Calculated properties

formula  space group  functional  abs. cross section per particle volume (small sphere in water, 400–700 nm) [μm²/μm³]  abs. cross section per particle volume (small sphere in water, 700–1350 nm) [μm²/μm³]
Ni₃PtSi₂  P4mm  DFT (r2SCAN)  14  5.0